DFT results

Within GGA-PBEsol, Y<sub>2</sub>ZnIn (space group Fm-3m, #225) is found to have a D(E) averaged from about 0.2 eV below to about 0.2 eV above E<sub>F</sub> of 0.732 states/eV per atom, an average Fermi velocity of 3.102 10⁵ m/s and an energy per atom referenced to the P4/mmm structure of 14.99 meV/atom.
Within r²SCAN, Cs<sub>2</sub>AgAuSe<sub>2</sub> (space group P-6m2, #187) is found to have a formation energy from the elements of -0.8 eV atom⁻¹.